DFT results

* WAl3 (space group Pmm2): mBEEF DOS near EF (about ±0.4 eV) 0.321 states/eV per atom